Simulation summary

With r2SCAN+rVV10, we obtain for the (12-31) surface of Cr2Mn in P-3m1 a workfunction of 4.0 eV.
Calculations on tetragonal ditungsten boride (101) in I4/mcm with PBEsol yield a workfunction of 4.5 eV.